Calculations on an inhibitor layer of benzotriazole (bound by benzotriazole + OH* → C6H4N3* + H2O) on amorphous HfO2 with 6.7 OH per nm² (1.19 nm² cell) with optB88-vdW//r2SCAN+rVV10 (remark: r2SCAN+rVV10 missed its lab check on layers' densities and losses; one patch of a glass that a learned potential made) yield a saturation coverage θ_sat (filled until no sites remain or further molecules gain over 0.5 eV less than the first) of 4.2 molecules per nm².
With r2SCAN, we obtain for a Ga atom (neighbours O at 1.81, 1.83, 1.87 and 1.90 Å; nearest metal Zn at 3.04 Å; 4.14 Å from the defect) at an O vacancy (charge +1; the missing O was bonded to 1 In, 1 Ga and 1 Zn; nearest metals Ga at 1.7 Å, Zn at 2.0 Å, In at 2.5 Å, Ga at 3.1 Å and In at 3.4 Å) in a-InGaZnO (In:Ga:Zn = 1:3:2) (remark: not checked against measurements; a learned potential made the glass; this method's Ga and In couplings were 30 to 70% too small in two measured radicals; the isotropic part lacks core polarization; this form is never the stable one in HSE06) a ⁶⁹Ga Fermi-contact hyperfine constant of 57.3 MHz, a smallest-magnitude principal value of the ⁶⁹Ga hyperfine tensor of 53.1 MHz, a principal ⁶⁹Ga HFCC (middle in magnitude) of 53.4 MHz and a ⁶⁹Ga HFC tensor principal value of greatest magnitude of 65.3 MHz.
With LAK on r2SCAN geometries, we obtain for an O atom (bonded to 1 In, 1 Ga and 2 Zn; 3.84 Å from the defect) at interstitial H (charge +1; as a hydroxyl; nearest metals Ga at 2.5 Å, In at 2.8 Å, In at 2.9 Å, In at 3.0 Å and In at 3.0 Å) in a-InGaZnO4 (low density, 4.75 g/cc) (remark: such values missed their lab check; a learned potential made the glass; includes a lasting rearrangement of the glass; the sign means little, as η is near 1) an oxygen-17 quadrupolar coupling C_Q of 2.26 MHz.
Calculations on wurtzite Al0.67Sc0.33N doped with 8.33% B on the cation sites ((0001) film at 0% biaxial strain, one quasi-random Al28Sc16B4N48 cell, uniform polarization reversal through the layered hexagonal structure) with PBEsol (remark: the same calculation in r2SCAN+rVV10 missed its lab check; real films switch at far lower fields) yield an Ec (intrinsic, max. path slope, forward) of 19.0 MV/cm and an ideal coercive field from the steepest point of the switching energy profile, backward of 25.1 MV/cm.
With rev-vdW-DF2, we obtain for CH3CH2C(O)CHCHCHCH adsorbed on Rh(111) a nearest surface Rh distance from adsorbate C of 2.04 Å, a nearest surface Rh distance from adsorbate O of 2.20 Å, a maximum C-C bond length within the adsorbate of 1.54 Å and a C-O bond length of the adsorbed species of 1.35 Å.
Calculations on a Cl-on-N substitution (Cl_N) in wurtzite aluminium nitride (P63mc, hexagonal) (charge +2) with r2SCAN (remark: such values missed their lab check, which had only other elements) yield a ΔEB(Al 2p) relative to the perfect crystal (initial state, mean of 3 atoms 2.3 Å from the defect centre) of 1.56 eV and an initial-state Al 2p core-level binding energy shift relative to the pristine crystal for an atom 2.5 Å from the defect center of 1.46 eV.
Calculations on Co-doped tetragonal (P42/nmc) ZrO2 with Co on 3.12% of cation sites and compensating vacancies on 1.56% of O sites (stress-free, one quasi-random Zr31CoO63 cell) with PBEsol (remark: not checked against measurements) yield a shortest pseudocubic lattice parameter of 5.069 Å, an intermediate-length cell edge in the pseudocubic setting of 5.069 Å and a largest of the three pseudocubic cell lengths of 5.165 Å.
With LDA, we obtain for an AbC BcA-stacked parallel PtSe2-on-ZrS2 heterobilayer (sites lettered from the bottom, anions in capitals, strained to a common lattice) (remark: not checked against measurements) an interlayer sliding energy measured from the AbC AbC registry of 36.88 meV per unit cell, a vertical distance between the nearest atomic planes of adjacent layers of 2.912 Å, a change in electrostatic potential from the bottom vacuum to the top vacuum of 135.0 mV, a frequency of the shearing vibration between rigid layers of 13.4 cm⁻¹ and a layer-breathing mode (LBM) frequency for rigid layers of 34.1 cm⁻¹.
With PBE0-D3(BJ)//ωB97X-D3(BJ), we obtain for dissociative electron ionisation of an isolated Ru(CO)2(NH3) molecule into Ru(CO)2⁺, neutral NH3 and 2 outgoing electrons (remark: not checked against measurements) an Eth (thermochemical, 0 K) of 8.87 eV.
With LC-ωPBE-D3(BJ)/SMD//B3LYP-D4, we obtain for hydrolysis of the Ge–N bond by liquid water in the Ge(OH)3-NHGe(OH)3 cluster model of an oxidized germanium nitride surface (3 further explicit waters, in pure water, an alternative to the lowest path found, associative path) (remark: this method missed its lab check) a Gibbs free energy barrier at 25 °C (largest rise from the reactants or any preceding minimum) of 62.6 kJ/mol.
Calculations on WF6 on clean NiSi(010) (Pnma setting, b the shortest axis) (coverage 0.89 per nm², intact) with r2SCAN+rVV10 (remark: partly dissociated, with a bond stretched by over 18%; the thin slab distorts; the surface is metastable, as it has a lower form; at best metastable, as a reacted form is lower in r2SCAN+rVV10) yield an E_def,surf of 0.16 eV, an E_def(adsorbate) of 3.70 eV, an adsorbate-slab interaction energy, excluding deformation energies of -5.15 eV and a ΔEc,nl on adsorption (nonlocal dispersion term) of -0.41 eV.
Calculations on a C atom (bonded to 3 H and N) of intact adsorbed MeNH2 on a-Al2O3 functionalized with OH at 7.2 groups/nm² (coverage 0.90 per nm²) with r2SCAN ΔSCF on r2SCAN+rVV10 geometries (remark: not checked against measurements; one small patch, and a learned potential made the glass; the surface is metastable, as it has a lower form) yield a core-level C 1s binding-energy shift (relative to C bonded to 3 H and N in gaseous MeNH2) of 0.19 eV, an initial-state part of the C 1s shift (relative to C bonded to 3 H and N in gaseous MeNH2) of 1.24 eV and a final-state (screening) part of the C 1s shift (relative to C bonded to 3 H and N in gaseous MeNH2) of -1.05 eV.
With r2SCAN, we obtain for O_i near the a-SiO2/a-InGaZnO4 interface (1.7 Å into the amorphous InGaZnO4 from interface 2, bonded to 1 O at charge +2, bonded to 1 Ga + 1 In + 1 Zn at charge -2) (remark: one site in one model; the glass itself may hold the carrier; the same calculation in HSE06 missed its lab check) a (+1/0) charge transition level above the a-InGaZnO4 VBM of 0.23 eV.
With ωB97M-V//ωB97X-D3(BJ), we obtain for the gas-phase dissociative ionization e⁻ + TaCl2(NMe2) → TaCl(NMe2) + Cl⁺ + 2 e⁻ (remark: not checked against measurements; a ground state's spin is unsure; spin-contaminated) an Eth (thermochemical, 0 K) of 17.82 eV.
Calculations on an Al-site vacancy (V_Al) in Al3Ni (Pnma, orthorhombic) (the 4c Al site) with PBEsol + defect scattering theory (remark: not checked against measurements) yield an orientationally averaged specific residual resistivity (dilute limit) of 24.6 μΩ cm per at.%.
Calculations on the etch step (*O)3SiF + HF(g) + H2O(g) → (*O)2SiF2 + *OH + H2O(g) (HF breaking the Si-O back bond, with H2O as the proton's relay) on amorphous SiO2 terminated with free OH groups at 1.4 per nm² (at the Si that starts bonded to F at 1.58, O at 1.62, O at 1.64 and O at 1.66 Å, whose 1.66 Å bond breaks, 1.45 nm² cell) with HSE06-D3(BJ)//r2SCAN+rVV10 with a ωB97M-V cluster correction (remark: r2SCAN+rVV10 missed its lab check on barriers; a lower adsorbed state, with the proton already passed, may exist; one patch of a glass that a learned potential made; one site of one small amorphous model; the surface is metastable, as it has a lower form) yield an activation barrier relative to the adsorbed reactants of 0.44 eV.
Calculations on the Σ7 (21-30) twin boundary in WC-type MoP with r2SCAN yield a shortest Mo-Mo contact of 3.00 Å, a min. Mo-P interatomic distance, d_min of 2.33 Å and a shortest P-P contact of 2.70 Å.
Calculations on the band of the Si-H stretch of SiH bonded to three Si (3 modes per cell) at the reacting site before the step SiHCl3(g) → SiCl3* + H* (at two bonded surface atoms (bare Si and bare Si)) on Si(110) with adsorbed H covering the rest of the surface (1.3 nm² cell) with PBEsol yield an intensity-weighted average harmonic wavenumber of 2075 cm⁻¹.
Calculations on SiBr2(ads) on TiSi2(111) (C54 phase, Si termination) with a precoverage of 17.6 Si/nm² (1.36 nm² cell) with optB88-vdW//rev-vdW-DF2 (remark: the same calculation in rev-vdW-DF2 missed its lab check on clean surfaces; the surface itself rearranges; the layer rearranges into a lower form than its reference; the layer has a lower arrangement that the search missed; the search may have missed a lower arrangement of the layer) yield an adsorption energy, with more negative values meaning stronger binding of -3.17 eV.
Calculations on wurtzite GaN co-doped with Ca (16.7% of cation sites) and Ta (8.33% of cation sites) (stress-free, one quasi-random Ga36Ca8Ta4N48 cell, single domain) with PBEsol (remark: not checked against measurements) yield an elastic constant C11 of 249 GPa, an elastic constant C12 of 117 GPa, an elastic constant C13 of 102 GPa, an elastic constant C33 of 237 GPa and an elastic constant C44 of 63 GPa.
Calculations on gaseous SeH(OMe) (name: hydrido(methoxo)selenium) with ωB97M-V//ωB97X-D3(BJ) yield a Se 4p character of the orbital vacated on vertical ionization of 88 %, an O 2p character of the orbital vacated on vertical ionization of 8 % and an RMS radius of the orbital vacated by vertical ionization of 1.5 Å.
With transition-state theory on rev-vdW-DF2//r2SCAN+rVV10, we obtain for the reaction [C2H3O2]* + HfI4 → I* + [C2H3O2]HfI3* at a full inhibitor layer of acetic acid (bound by AcOH → C2H3O2* + ½ H2; 6.7 per nm²) on bare Cu(111) (1.48 nm² cell, gas at 10 Pa) (remark: not checked against measurements; a product has no bond to the surface, and might desorb; the product can fall back, so it assumes a further step that takes 1 s; the top may be a constrained point on the way into the layer; with estimated vibrations) a log10 of net reaction events per site per second at 150 °C, disregarding competing reactions of -1.5, a log10 of net reaction events per site per second at 250 °C, disregarding competing reactions of -1.3 and a log10 of net reaction events per site per second at 350 °C, disregarding competing reactions of -1.6.
Calculations on gaseous GeF(NH2)2 (name: diamidofluorogermanium) with binary-encounter-Bethe (BEB) theory on Hartree-Fock orbitals with an ωB97M-V threshold (remark: not checked against measurements) yield a total electron ionization cross section at 70 eV of 8.60 Å², a total electron ionization cross section at 100 eV of 8.60 Å², a total electron ionization cross section at 200 eV of 7.12 Å², a total electron ionization cross section at 500 eV of 4.32 Å² and a total electron ionization cross section at 1000 eV of 2.66 Å².
With HSE06 on r2SCAN+rVV10 geometries, we obtain for cubic zinc-blende Al0.67Sc0.33N with 16.7% of the cations substituted by La (stress-free, one quasi-random Al24Sc16La8N48 cell) (remark: not checked against measurements) a ΔEv relative to wurtzite (anion alignment) of -0.08 eV and a conduction band edge position relative to the wurtzite conduction band edge, aligned at the anions of -0.05 eV.